Ti-Nb-Ru compound TiNb3Ru4 [#65], +1% strain applied along the [100] axis; PBE; volume 15.6 Å³/atom
B2NSb [#160]; LDA; formation energy 0.48 eV/atom